{"compound": "amorphous Ga-Zn mixed oxide with a molar Ga-to-Zn ratio of 1:5", "system": "Zn atom (neighbours O at 2.00 and 2.08 Å; H at 1.72 Å; nearest metal Zn at 2.65 Å; 1.62 Å from the defect) at an O vacancy holding one H (charge -1; as H on metal; the missing O was bonded to 4 Zn; nearest metals Zn at 1.6 Å, Zn at 1.8 Å, Zn at 1.8 Å, Zn at 2.5 Å and Zn at 3.4 Å)", "method": "HSE06 ΔSCF on r2SCAN geometries", "remark": "not checked against measurements; a learned potential made the glass; metals trap two of the electrons, and in HSE06 such forms are almost never as stable as charge +1; without the cell's charged background, about 0.2 eV higher per unit of positive charge", "core-level Zn 2p binding-energy shift (relative to its element's mean in the defect-free film) [eV]": 0.19}